## tetragonal CaTiO3 (I4/mcm)
r2SCANh results
calculated band gap: 3.6 eV
observed: CaTiO3 (Pnma): band gap 3.5 eV (powder)

## Sr2Ni4Mg3Zn3 (P2/m, #10)
HSE06 results
calculated band gap: 0.0 eV

## V3FeAl2C2 (P3m1)
r²SCAN results
net moment: 0.2 μB/atom

## C2H3AuClN (P21/m), at 2 GPa
rVV10 results
lowest optical phonon at the zone centre (negative if imaginary): 27.93 cm⁻¹

## α-YC2, +3.6% shear strain between [100] and [001]
r²SCAN results
density of states within about 0.2 eV of the Fermi level: 0.246 states/eV per atom
mean Fermi velocity: 9.520 10⁵ m/s
energy relative to the unstrained cell: 0.705 meV/atom
shear stress: 0.440 GPa

## VOBr2 (Immm, #71), no spin
rev-vdW-DF2 results
volume: 20 Å³/atom

## BaHfP2 (P4/nmm), on the lattice of BaTiP2
PBEsol results
mean distance to the nearest neighbour: 2.544 Å
mean distance from the Hf site to its 5 nearest neighbours: 2.446 Å

## ZnGa2SnO6 (R3, #146), +2% uniaxial strain along [11-20]
PBEsol results
mean electron mass: 0.20 m_e

## inverse perovskite Ca3SnO
PBE0 results
calculated band gap: 1.1 eV

## In2SnS5 (P1, #1)
PBEsol+D3 results
hole mass (harmonic mean over directions): 0.918 m_e

## CdAt2 (I-42d, #122)
PBEsol results
bulk modulus: 9 GPa

## PtPd2Cu9 (P4/mmm, #123), -1% uniaxial strain along [100]
r²SCAN results
volume: 12 Å³/atom